DFT results

With LAK ΔSCF on r2SCAN geometries, we obtain for an In atom (with a share of the trapped electrons; neighbours O at 2.19, 2.25, 2.27 and 2.27 Å; nearest metal In at 2.98 Å; 2.76 Å from the defect) at interstitial H (charge -1; as a hydroxyl; nearest metals Ga at 2.5 Å, Ga at 2.6 Å, Ga at 2.6 Å, In at 2.8 Å and In at 2.8 Å) in amorphous indium gallium zinc oxide with an atomic ratio of In:Ga:Zn = 3:2:1 (remark: not checked against measurements; a learned potential made the glass; it may ionize in a larger cell; metals trap two of the electrons, and in HSE06 such forms are almost never as stable as charge +1; includes a lasting rearrangement of the glass; without the cell's charged background, about 0.2 eV higher per unit of positive charge) an In 3d XPS binding energy shift vs. the mean over In atoms in the defect-free film of -0.26 eV.
With HSE06 ΔSCF, we obtain for an In atom (bonded to 3 O at 2.30 to 2.34 Å; 2.8 Å from the defect's centre; 0.1 Å into the amorphous InGaZnO4 from the interface) at an O vacancy (charge 0; 1.9 Å into the amorphous HfO2 from the interface) in a stack of all-amorphous HfO2-on-InGaZnO4 stack (remark: atoms' shifts narrowly missed their lab check; one small model of the interface; includes a wider rearrangement of the stack; atoms move off their sites; the carrier is trapped on other atoms nearby) a ΔBE(In 3d) vs. the interior mean of defect-free amorphous InGaZnO4 of -0.97 eV.
Calculations on an In atom (neighbours O at 2.02, 2.06, 2.07 and 2.08 Å; nearest metal Ga at 3.32 Å) in amorphous indium gallium zinc oxide with an atomic ratio of In:Ga:Zn = 1:4:1 (defect-free, quenched sample 6) with r2SCAN ΔSCF (remark: not checked against measurements; a learned potential made the glass) yield an In 3d XPS binding energy shift vs. the mean over In atoms in the defect-free film of 0.23 eV.
With LAK ΔSCF on r2SCAN geometries, we obtain for an In atom (with a share of the trapped electrons; neighbours O at 2.08, 2.17, 2.29 and 2.38 Å; nearest metal Ga at 2.71 Å; 4.93 Å from the defect) at interstitial H (charge -1; as a hydroxyl; nearest metals Ga at 2.4 Å, Ga at 2.5 Å, In at 3.1 Å, Ga at 3.3 Å and Ga at 3.3 Å) in amorphous In-Ga-Zn oxide (In:Ga:Zn = 1:2:1) (remark: not checked against measurements; a learned potential made the glass; metals trap two of the electrons, and in HSE06 such forms are almost never as stable as charge +1; includes a lasting rearrangement of the glass; without the cell's charged background, about 0.2 eV higher per unit of positive charge) an In 3d XPS binding energy shift vs. the mean over In atoms in the defect-free film of -0.29 eV.
With LAK ΔSCF on r2SCAN geometries, we obtain for an In atom (with a share of the trapped electrons; neighbours O at 2.07, 2.40, 2.41 and 2.46 Å; nearest metal In at 3.00 Å; 1.59 Å from the defect) at an O vacancy (charge 0; the missing O was bonded to 3 In and 1 Zn; nearest metals In at 1.6 Å, In at 2.1 Å, In at 2.4 Å, Zn at 2.7 Å and In at 3.7 Å) in amorphous indium zinc oxide with an atomic In:Zn ratio of 2:1 (remark: not checked against measurements; a learned potential made the glass; it may ionize in a larger cell) an In 3d XPS binding energy shift vs. the mean over In atoms in the defect-free film of -0.48 eV.
Calculations on a substitutional In atom next to a H interstitial defect (In_Ge–H_i) in diamond-cubic Ge (space group Fd-3m, cubic) (at the measured lattice, charge 0, atom: In with 1 H at 1.88 Å and 3 Ge at 2.52 to 2.55 Å, part of the defect) with PBEsol ΔSCF on r2SCAN geometries (remark: such values missed their lab check, which had only other elements; one k-point can split like atoms by about 0.3 eV) yield an In 3d core-level binding energy shift relative to substitutional In on the Ge site in charge state -1 of 0.66 eV.
With HSE06 ΔSCF on r2SCAN geometries, we obtain for a metal with a share of the trapped electrons at an O vacancy (charge 0) in amorphous indium gallium zinc oxide with an atomic ratio of In:Ga:Zn = 2:1:1 (remark: not checked against measurements; a learned potential made the glass; some sites may ionize in a larger cell; some sites include a lasting rearrangement of the glass) a mean In 3d core-level binding-energy shift over the 10 sites bonded to 5 O (relative to the In mean in the defect-free film) of -0.47 eV.
Calculations on the metal atom (of those within 4 Å) whose 1s level changes most at interstitial H (charge +1) in amorphous indium gallium zinc oxide with an atomic ratio of In:Ga:Zn = 5:1:6 with LAK ΔSCF on r2SCAN geometries (remark: not checked against measurements; a learned potential made the glass; without the cell's charged background, about 0.2 eV higher per unit of positive charge; some sites include a lasting rearrangement of the glass) yield an In 3d XPS binding-energy shift from the element's average in the defect-free film (mean over 13 In-occupied sites) of 0.38 eV, a minimum In 3d core-level binding-energy shift over 13 In sites (relative to the In mean in the defect-free film) of -0.06 eV and a maximum ΔEB(In 3d) over 13 In-occupied sites, referenced to the mean for In in the defect-free film of 0.97 eV.
With HSE06 ΔSCF on r2SCAN geometries, we obtain for an In atom (with a share of the trapped electrons; neighbours O at 2.20, 2.22, 2.23 and 2.25 Å; nearest metal In at 2.91 Å; 1.82 Å from the defect) at an O vacancy with one H 2.5 Å away (charge -1; as H on metal; the missing O was bonded to 2 In, 1 Ga and 1 Zn; the metals nearest to the vacant site are In at 1.8 Å, In at 1.9 Å, In at 2.7 Å, In at 3.3 Å and Ga at 3.6 Å) in amorphous indium gallium zinc oxide with an atomic ratio of In:Ga:Zn = 5:1:3 (remark: not checked against measurements; a learned potential made the glass; it may ionize in a larger cell; metals trap two of the electrons, and in HSE06 such forms are almost never as stable as charge +1; without the cell's charged background, about 0.2 eV higher per unit of positive charge) an In 3d XPS binding energy shift vs. the mean over In atoms in the defect-free film of -0.36 eV.
With r2SCAN ΔSCF, we obtain for an In atom (with a share of the trapped electrons; neighbours O at 2.13, 2.22, 2.25 and 2.27 Å; nearest metal In at 3.02 Å; 1.81 Å from the defect) at an O vacancy (charge 0; the missing O was bonded to 3 In; nearest metals In at 1.8 Å, In at 1.9 Å, In at 2.2 Å, Zn at 3.4 Å and Zn at 3.5 Å) in amorphous indium zinc oxide with an atomic In:Zn ratio of 5:1 (remark: not checked against measurements; a learned potential made the glass; it may ionize in a larger cell; includes a lasting rearrangement of the glass) an In 3d XPS binding energy shift vs. the mean over In atoms in the defect-free film of -0.39 eV.
Calculations on an In atom (with a share of the trapped electrons; neighbours O at 2.08, 2.17 and 2.26 Å; nearest metal Ga at 2.64 Å; 1.57 Å from the defect) at an O vacancy with one H 2.2 Å away (charge -1; as H on metal; the missing O was bonded to 1 In, 1 Ga and 1 Zn; the metals nearest to the vacant site are In at 1.6 Å, Ga at 1.7 Å, Zn at 2.5 Å, Zn at 2.7 Å and Ga at 3.7 Å) in amorphous InGaZnO4 (a-InGaZnO4) with LAK ΔSCF on r2SCAN geometries (remark: not checked against measurements; a learned potential made the glass; metals trap two of the electrons, and in HSE06 such forms are almost never as stable as charge +1; without the cell's charged background, about 0.2 eV higher per unit of positive charge) yield an In 3d XPS binding energy shift vs. the mean over In atoms in the defect-free film of -0.04 eV.
Calculations on an In atom (neighbours O at 2.14, 2.17, 2.17, 2.22 and 2.38 Å; H at 1.89 Å; nearest metal Ga at 3.13 Å; 1.89 Å from the defect) at interstitial H (charge -1; as H on metal; nearest metals In at 1.9 Å, In at 2.3 Å, Ga at 3.0 Å, Ga at 3.1 Å and In at 3.2 Å) in amorphous In-Ga oxide (In:Ga = 2:1) with HSE06 ΔSCF on r2SCAN geometries (remark: not checked against measurements; a learned potential made the glass; usually not the lowest form at this charge; without the cell's charged background, about 0.2 eV higher per unit of positive charge) yield an In 3d XPS binding energy shift vs. the mean over In atoms in the defect-free film of -0.51 eV.
With r2SCAN ΔSCF, we obtain for an In atom (with a share of the trapped electrons; neighbours O at 2.10, 2.18 and 2.26 Å; nearest metal In at 2.85 Å; 2.63 Å from the defect) at interstitial H (charge -1; as a hydroxyl; nearest metals In at 2.6 Å, In at 2.7 Å, In at 2.8 Å, In at 3.5 Å and In at 3.6 Å) in amorphous In2O3 (a-In2O3) (remark: not checked against measurements; a learned potential made the glass; the structure isn't a minimum in HSE06; it may ionize in a larger cell; metals trap two of the electrons, and in HSE06 such forms are almost never as stable as charge +1; includes a lasting rearrangement of the glass; without the cell's charged background, about 0.2 eV higher per unit of positive charge) an In 3d XPS binding energy shift vs. the mean over In atoms in the defect-free film of -0.15 eV.
With HSE06 ΔSCF on r2SCAN geometries, we obtain for an In atom (with a share of the trapped electrons; neighbours O at 2.14, 2.17, 2.19 and 2.32 Å; nearest metal Ga at 2.75 Å; 1.62 Å from the defect) at an O vacancy (charge 0; the missing O was bonded to 2 In and 1 Ga; nearest metals Ga at 1.5 Å, In at 1.6 Å, In at 2.3 Å, In at 3.2 Å and In at 3.5 Å) in amorphous indium gallium zinc oxide with an atomic ratio of In:Ga:Zn = 10:1:1 (remark: not checked against measurements; a learned potential made the glass) an In 3d XPS binding energy shift vs. the mean over In atoms in the defect-free film of 0.07 eV.
Calculations on an In atom (neighbours O at 2.07, 2.11, 2.16, 2.18, 2.24 and 2.24 Å; nearest metal Ga at 2.88 Å; 3.06 Å from the defect) at interstitial H (charge +1; as a hydroxyl; nearest metals Ga at 2.4 Å, Ga at 2.6 Å, Ga at 2.9 Å, Ga at 2.9 Å and In at 3.1 Å) in amorphous indium gallium oxide with an atomic In:Ga ratio of 1:5 with r2SCAN ΔSCF (remark: not checked against measurements; a learned potential made the glass; includes a lasting rearrangement of the glass; without the cell's charged background, about 0.2 eV higher per unit of positive charge) yield an In 3d XPS binding energy shift vs. the mean over In atoms in the defect-free film of -0.33 eV.
With r2SCAN ΔSCF on HSE06 geometries, we obtain for an In atom (bonded to 4 O at 2.07 to 2.31 Å and 1 S at 2.46 Å; bonded to the added S; 1.2 Å into the amorphous InGaZnO4 from the interface) at an O vacancy with added S (charge 0; 0.3 Å into the amorphous Al2O3 from the interface) in a stack of all-amorphous Al2O3-on-InGaZnO4 stack (remark: atoms' shifts narrowly missed their lab check; one small model of the interface; includes a wider rearrangement of the stack) a ΔBE(In 3d) vs. the interior mean of defect-free amorphous InGaZnO4 of 0.51 eV.
Calculations on an In atom (neighbours O at 2.07, 2.11, 2.14 and 2.34 Å; H at 1.73 Å; nearest metal In at 3.45 Å; 1.73 Å from the defect) at interstitial H (charge -1; as H on metal; nearest metals In at 1.7 Å, In at 2.0 Å, In at 3.0 Å, In at 3.3 Å and In at 3.4 Å) in amorphous indium gallium oxide with an atomic In:Ga ratio of 3:1 with HSE06 ΔSCF on r2SCAN geometries (remark: not checked against measurements; a learned potential made the glass; usually not the lowest form at this charge; without the cell's charged background, about 0.2 eV higher per unit of positive charge) yield an In 3d XPS binding energy shift vs. the mean over In atoms in the defect-free film of -0.20 eV.
With r2SCAN ΔSCF, we obtain for an In atom (neighbours O at 2.04, 2.15, 2.17, 2.31 and 2.34 Å; nearest metal Ga at 3.39 Å; 1.57 Å from the defect) at an O vacancy (charge +2; the missing O was bonded to 2 In and 1 Ga; nearest metals In at 1.6 Å, Ga at 2.6 Å, In at 2.6 Å, Ga at 3.1 Å and Ga at 3.6 Å) in amorphous In-Ga oxide (In:Ga = 1:2) (remark: not checked against measurements; a learned potential made the glass; includes a lasting rearrangement of the glass; without the cell's charged background, about 0.2 eV higher per unit of positive charge) an In 3d XPS binding energy shift vs. the mean over In atoms in the defect-free film of 0.58 eV.
With HSE06 ΔSCF on r2SCAN geometries, we obtain for an In atom (with a share of the trapped electrons; neighbours O at 2.10, 2.18, 2.21 and 2.39 Å; nearest metal In at 2.92 Å; 1.88 Å from the defect) at an O vacancy (charge 0; the missing O was bonded to 4 In; nearest metals In at 1.9 Å, In at 2.2 Å, In at 2.3 Å, In at 2.7 Å and In at 3.9 Å) in amorphous indium gallium zinc oxide with an atomic ratio of In:Ga:Zn = 4:1:1 (remark: not checked against measurements; a learned potential made the glass) an In 3d XPS binding energy shift vs. the mean over In atoms in the defect-free film of -0.30 eV.
With LAK ΔSCF on r2SCAN geometries, we obtain for an In atom (with a share of the trapped electrons; neighbours O at 2.08, 2.14 and 2.24 Å; nearest metal Zn at 2.46 Å; 3.08 Å from the defect) at an O vacancy holding one H (charge -1; as H on metal; the missing O was bonded to 3 Zn; nearest metals Zn at 1.7 Å, Zn at 1.7 Å, Zn at 2.8 Å, Zn at 3.1 Å and In at 3.1 Å) in amorphous indium zinc oxide with an atomic In:Zn ratio of 1:2 (remark: not checked against measurements; a learned potential made the glass; it may ionize in a larger cell; metals trap two of the electrons, and in HSE06 such forms are almost never as stable as charge +1; includes a lasting rearrangement of the glass; without the cell's charged background, about 0.2 eV higher per unit of positive charge) an In 3d XPS binding energy shift vs. the mean over In atoms in the defect-free film of -0.69 eV.
Calculations on an In atom (bonded to 4 O at 2.12 to 2.16 Å and 1 S at 2.48 Å; bonded to the added S; 0.8 Å into the amorphous InGaZnO4 from the interface) at an O vacancy with added S (charge 0; 1.5 Å into the amorphous InGaZnO4 from the interface) in a stack of all-amorphous SiO2-on-InGaZnO4 stack with HSE06 ΔSCF (remark: atoms' shifts narrowly missed their lab check; one small model of the interface) yield a ΔBE(In 3d) vs. the interior mean of defect-free amorphous InGaZnO4 of 1.04 eV.
Calculations on an In atom (with a share of the trapped electrons; neighbours O at 2.12, 2.18, 2.28 and 2.30 Å; nearest metal Zn at 2.86 Å; 1.71 Å from the defect) at an O vacancy with one H 2.4 Å away (charge -1; as H on metal; the missing O was bonded to 1 In and 3 Zn; the metals nearest to the vacant site are In at 1.7 Å, Zn at 1.8 Å, Zn at 2.0 Å, Zn at 2.3 Å and In at 3.3 Å) in amorphous indium zinc oxide with an atomic In:Zn ratio of 1:3 with r2SCAN ΔSCF (remark: not checked against measurements; a learned potential made the glass; it may ionize in a larger cell; metals trap two of the electrons, and in HSE06 such forms are almost never as stable as charge +1; without the cell's charged background, about 0.2 eV higher per unit of positive charge) yield an In 3d XPS binding energy shift vs. the mean over In atoms in the defect-free film of -0.86 eV.
Calculations on an Al atom occupying a Hf lattice site next to an In atom occupying a Hf lattice site (Al_Hf–In_Hf) in monoclinic HfO2 (space group P21/c, monoclinic) (charge -2, atom: In with 7 O at 2.11 to 2.54 Å, part of the defect) with HSE06 ΔSCF on r2SCAN geometries (remark: such values missed their lab check, which had only other elements) yield an In 3d core-level binding energy shift relative to substitutional In on the Hf site in charge state -1 of -0.01 eV.
With HSE06 ΔSCF on r2SCAN geometries, we obtain for an In atom (neighbours O at 2.12, 2.17, 2.17, 2.21 and 2.36 Å; H at 1.92 Å; nearest metal In at 3.14 Å; 1.92 Å from the defect) at an O vacancy holding one H (charge +1; as H on metal; the missing O was bonded to 3 In and 1 Zn; nearest metals In at 2.1 Å, In at 2.2 Å, Zn at 2.6 Å, In at 2.7 Å and Zn at 2.9 Å) in amorphous indium gallium zinc oxide with an atomic ratio of In:Ga:Zn = 3:1:1 (remark: not checked against measurements; a learned potential made the glass; without the cell's charged background, about 0.2 eV higher per unit of positive charge) an In 3d XPS binding energy shift vs. the mean over In atoms in the defect-free film of 0.08 eV.